Calculated properties

BaPbTi2O6 [I4mm, tetragonal] | DFT-r2SCAN | net moment: 0.00 μB/atom
Li4V3O8 [P1, triclinic] | r²SCAN+U | net moment: 0.07 μB/atom